Computed values

1. Sc6Co2Ir (Immm): DFT (r2SCAN) theoretical band gap with SOC 0.00 eV